tellurium trioxide (#155) (carriers: electrons) was studied in HSE06 hybrid DFT, where its least vertical distance from the electrons' band to the next, near its edge, in HSE06, up to 5 eV equals 0.81 eV.